DFT results

formula; system; method; remark; ΔBE(Zn 2p3/2) vs. the substrate peak [eV]
hydroxylated wz-ZnO(0001) (5.6 μ-OH nm⁻²); "surface Zn atom (bonded to 4 O; 1.3 Å below the adsorbate-free surface's top heavy atom) beside the adsorbed product of the step O-Sn(OMe)3* + H2O → O-Sn(OH)(OMe)2* + MeOH (earlier: Sn(OMe)4 monomer binds at O-H and loses OMe as MeOH), adsorbate coverage of 0.92 per nm²"; HSE06 ΔSCF on r2SCAN+rVV10 geometries; "its lab check passed, but had no case like this; the slab has an unscreened polarization field; the slab's own field lowers the top's lines by roughly 0.2 eV against the substrate's; the product may have lower forms"; 0.78